Computed values

According to PET-OMat-S (machine-learned potential), orthorhombic ZrMoCrN3 (#44) has a formation energy per atom of -0.70 eV/atom.

At the PBEsol level, trigonal RuCu3Al6 (#156) shows a formation energy per atom of -0.33 eV/atom.

At the mBEEF level, tetragonal NpS2 (#129) (remark: doubtful: it includes the strain energy of another functional's geometry) shows a formation energy per atom of -0.98 eV/atom.

At the GAM level, tetragonal K5PtAuO2 (#123) shows a formation energy per atom of -0.68 eV/atom.

At the PET-OMat-S (machine-learned potential) level, CoPd3Ni4 (I4/mmm) shows a formation energy per atom of 0.03 eV/atom.

According to PBEsol, monoclinic Sn2Pb2HgSe5 (#8) has a formation energy per atom of -0.40 eV/atom.

At the LDA level, cubic MnRu2Li (#225) (remark: not the ground state; doubtful: it includes the strain energy of another functional's geometry) shows a formation energy per atom of 0.18 eV/atom.

At the PET-OMat-S (machine-learned potential) level, trigonal PbWS2Se2 (#164) (remark: doubtful: it includes the strain energy of another functional's geometry) shows a formation energy per atom of -0.04 eV/atom.

At the PBEsol level, tetragonal ZrNi2Cu (#139) shows a formation energy per atom of -0.34 eV/atom.

At the PBEsol+D3(BJ) level, hexagonal In2TeSe (#187) (remark: doubtful: it includes the strain energy of another functional's geometry) shows a formation energy per atom of -0.29 eV/atom.

At the r²SCAN level, orthorhombic Pb4BiSbBr2 (#74) shows a formation energy per atom of -0.39 eV/atom.

According to PBEsol, hexagonal Ta3MoCo3Al (#187) has a formation energy per atom of 0.13 eV/atom.

At the r²SCAN level, hexagonal HfFe6Ge4Si2 (#191) (remark: doubtful: this method may have relaxed the cell to another structure than the given one) shows a formation energy per atom of -0.19 eV/atom.

According to PET-OMat-S (machine-learned potential), Mg3Pt2In2 (R-3m) has a formation energy per atom of -0.57 eV/atom.

At the HSE06 level, orthorhombic W2Ru5Ni (#38) shows a formation energy per atom of -0.09 eV/atom.

According to SevenNet-0 (machine-learned potential), rhombohedral LaCo12B6 (#166) has a formation energy per atom of -0.38 eV/atom.